* RbNdSi(CN2)4 [I-4]: r2SCAN shifted to the HSE06 gap (remark: 4f levels left out) threshold energy for direct absorption of 1 per micrometer 5.55 eV, calculated optical absorption onset relative to E_g 0.09 eV, threshold energy for direct absorption of 10 per micrometer 5.60 eV, direct optical absorption coefficient α at λ = 589 nm 0.00 per μm, ideal solar cell efficiency for a 0.5 μm thick absorber with direct absorption only 0.0 %
* YTi2TaO8 [C2/m]: r2SCAN shifted to the HSE06 gap threshold energy for direct absorption of 1 per micrometer 4.38 eV, calculated optical absorption onset relative to E_g 0.42 eV, threshold energy for direct absorption of 10 per micrometer 4.81 eV, direct optical absorption coefficient α at λ = 589 nm 0.00 per μm, ideal solar cell efficiency for a 0.5 μm thick absorber with direct absorption only 0.0 %